Calculated properties

| crystal | space group | case | experimental value | theory | result |
|---|---|---|---|---|---|
| antiperovskite Mn4N | Pm-3m | - | ordered moment 0.9 μB (for Mn, face-centre Mn site, antiparallel to corner Mn) | DFT (LDA) | DOS near EF (about ±0.2 eV) 0.939 states/eV per atom; spin polarization near the Fermi level 54.94 %; max. atomic spin moment ms 2.139 μ_B |
| Ti2Mo2C3N | R-3m | - | - | vdW-DF2 | mean atomic volume 10.7 Å^3/atom |
| orthorhombic tin selenide | Pnma | under +2.4% shear between [100] and [010] | unstrained SnSe (orthorhombic, distorted NaCl, Pnma): hole mass 0.15 m_e | DFT (LDA) | hole conductivity effective mass (directional harmonic mean) 0.213 mₑ; total energy per atom referenced to zero strain 0.625 meV per atom; stress in shear 0.321 GPa |
| argon (Ar) | P63/mmc | at a pressure of 8 GPa | - | rVV10 | mean atomic volume 22.9 Å^3/atom |